DFT results

When a Si dangling bond (backed by two Si and one O) with added F near the interface of HfO2/nitrided SiO2 on Si(001) (0.4 Å into the Si from interface 1, the upper (001) face of Si against SiO2) is calculated with r2SCAN (remark: one site in one model; the site was built around H, so may be tight; a lower structure may be missing; not checked against measurements), the binding energy E$_b$ referenced to an isolated F atom, positive for a bound state, with the defect charge unchanged at 0 is 6.25 eV, the fluorine binding energy referenced to the free atom for a Fermi level at the silicon valence band edge (positive when bound) is 6.25 eV, the binding energy relative to an isolated F atom with the Fermi level at Si midgap (positive = bound) is 6.25 eV and the F detachment energy to a free atom (electron chemical potential at the Si conduction band bottom, positive if bound) is 6.25 eV.
We ran r2SCAN on O vacancy with added F near the amorphous SiO$_2$/amorphous InGaZnO$_4$ interface (6.3 Å into the a-InGaZnO$_4$ from interface 2) (remark: one site in one model; an unsure charge correction; a lower structure may be missing; not checked against measurements) and found that its E$_b$(F) at E$_F$ = E$_V$ of a-InGaZnO$_4$ (vs. free F atom, E$_b$ > 0 means bound) is 3.49 eV, its binding energy with respect to atomic F (positive = exothermic binding) at E$_F$ = E$_V$ + E$_g$/2 of amorphous InGaZnO$_4$ is 4.24 eV and its fluorine binding energy (positive when bound, relative to the free atom) for E$_F$ at the bottom of the conduction band of amorphous InGaZnO$_4$ is 5.00 eV.